DFT results

DD-PBE0 on HSE06 geometries gives the Se–vacancy pair in c-silicon (charge -1, spin 1/2, about Cs symmetry, nucleus: Si with 4 Si at 2.36 to 2.40 Å, 4.12 Å from the atom with the most spin, mean of 2 alike) (remark: sensitive to the k-mesh; rough, as it's sensitive to the k-mesh; the isotropic part lacks core polarization) an isotropic hyperfine constant a(²⁹Si) of -26.0 MHz and a b(²⁹Si) (A∥ = a + 2b) of -3.72 MHz.
r2SCAN on HSE06 geometries predicts that an interstitial O atom adjacent to a substitutional C impurity at the N site in β-silicon nitride (charge +2, spin 1/2, on the N site with 3 Si at a mean 1.73 Å, about C1 symmetry, nucleus: Si with 3 N at 1.70 to 1.72 Å and 1 C at 1.85 Å, 1.85 Å from the atom with the most spin) (remark: the isotropic part lacks core polarization) has an isotropic hyperfine constant a(²⁹Si) of 41.6 MHz and a b(²⁹Si) (A∥ = a + 2b) of 2.66 MHz.
r2SCAN on HSE06 geometries predicts that Mg on Si's site next to a vacancy of C in 4H-SiC (P63mc) (4H polytype, charge -1, spin 1/2, on the hexagonal site of C and the quasi-cubic site of Si, about Cs symmetry, nucleus: Si with 4 C at 1.88 to 1.89 Å, 6.26 Å from the atom with the most spin, mean of 2 alike) (remark: the isotropic part lacks core polarization) has an isotropic hyperfine constant a(²⁹Si) of -17.1 MHz and a b(²⁹Si) (A∥ = a + 2b) of -1.28 MHz.
HSE06 hybrid DFT gives an interstitial Cu atom adjacent to a substitutional Al impurity at the Si site in alpha-quartz silica (charge -1, spin 1/2, about C2 symmetry, nucleus: Si with 4 O at 1.65 to 1.72 Å and 1 Cu at 2.30 Å, 2.3 Å from the atom with the most spin) (remark: this charge is never the stable one; the isotropic part lacks core polarization) an isotropic hyperfine constant a(²⁹Si) of -335 MHz and a b(²⁹Si) (A∥ = a + 2b) of -22.5 MHz.
HSE06 hybrid DFT gives an interstitial H atom adjacent to a Si vacancy in zincblende Si0.5Ge0.5 (an ordered alloy, charge -1, spin 1, about C3v symmetry, nucleus: Si with 4 Ge at 2.40 to 2.41 Å, 6.19 Å from the atom with the most spin, mean of 6 alike) (remark: the isotropic part lacks core polarization) an isotropic hyperfine constant a(²⁹Si) of -4.93 MHz and a b(²⁹Si) (A∥ = a + 2b) of -1.11 MHz.